Simulation summary

With rSCAN, we obtain for antifluorite dimagnesium silicide (-1.5% biaxial strain parallel to (110)) a strain-induced change in total energy of 4.380 meV per atom and an average in-plane stress (tensile positive) of -2.284 GPa.

Calculations on InGaAsSb (Pmm2, orthorhombic) (-4.5% uniaxial deformation along [100]) with r2SCAN yield a strain-induced change in total energy of 15.48 meV per atom and a uniaxial stress (tension positive) of -3.756 GPa.

Calculations on titanium nitride bromide (R-3m, rhombohedral) (-3% strain along [11-20], no Poisson relaxation) with vdW-DF-cx yield a strain-induced change in total energy of 8.458 meV per atom and a uniaxial stress (tension positive) of -5.697 GPa.

With Stillinger-Weber (force field), we obtain for ordered CdS0.75Te0.25 (Cm, monoclinic) (-1.5% uniaxial deformation along [100]) a strain-induced change in total energy of 1.644 meV per atom and a uniaxial stress (tension positive) of -1.282 GPa.

With r2SCAN, we obtain for scheelite-type scandium orthovanadate (-0.75% biaxial strain parallel to (001)) a strain-induced change in total energy of 1.328 meV per atom and an average in-plane stress (tensile positive) of -2.751 GPa.

With PBEsol, we obtain for Ag2HgGeTe4 (I-42m, tetragonal) (+1.5% biaxial strain in (100), no Poisson relaxation) a strain-induced change in total energy of 4.215 meV per atom and an average in-plane stress (tensile positive) of 1.390 GPa.

Calculations on FrCs3Br4 (Cmmm, orthorhombic) (-1.5% biaxial strain parallel to (010)) with r2SCAN+D3(BJ)-ATM yield a strain-induced change in total energy of 2.535 meV per atom and an average in-plane stress (tensile positive) of -0.582 GPa.

With r2SCAN, we obtain for beryllium monoxide (P4_2/mnm, tetragonal) (+4.5% biaxial strain in (110), no Poisson relaxation) a strain-induced change in total energy of 45.74 meV per atom and an average in-plane stress (tensile positive) of 20.92 GPa.

Calculations on WPdPt (Cmcm, orthorhombic) (+3.6% biaxial strain parallel to (100)) with EAM (force field) yield a strain-induced change in total energy of 34.80 meV per atom and an average in-plane stress (tensile positive) of 9.298 GPa.

With EAM (force field), we obtain for gamma-TiCu (-3% biaxial strain parallel to (110)) a strain-induced change in total energy of 20.26 meV per atom and an average in-plane stress (tensile positive) of -7.844 GPa.

With r2SCAN+D3(BJ), we obtain for Ca3Sb2S4Te2 (R-3m, rhombohedral) (+0.75% biaxial strain parallel to (0001)) a strain-induced change in total energy of 0.925 meV per atom and an average in-plane stress (tensile positive) of 0.750 GPa.

With SevenNet-0 (machine-learned potential), we obtain for Sc2InAlN4 (Cmmm, orthorhombic) (-1% biaxial strain parallel to (100)) a strain-induced change in total energy of 2.968 meV per atom and an average in-plane stress (tensile positive) of -4.370 GPa.